{"formula": "FeMn3Ge4", "sg": "R3, rhombohedral", "case": "P = 4 GPa", "xc": "GGA-PBE", "net spin moment [Bohr magnetons per atom]": 0.89}
{"formula": "Hg3Zn3SSe5", "sg": "P3m1", "xc": "Stillinger-Weber (force field)", "Hill shear modulus [GPa]": 24.49, "E_Hill [GPa]": 65.08, "second-order elastic constant C11 [GPa]": 100.5, "second-order elastic constant C12 [GPa]": 48.94, "second-order elastic constant C13 [GPa]": 42.80, "second-order elastic constant C33 [GPa]": 100.6}
{"formula": "ordered Cd0.5Zn0.5Cl2", "case": "two-dimensional crystal, in-plane strain: +2%, biaxial", "xc": "HSE06@PBE", "conduction band minimum below the vacuum level [eV]": 3.73}
{"formula": "WSSe", "case": "sheet", "xc": "WC", "orientationally averaged effective hole mass (harmonic average) [m_e]": 0.414}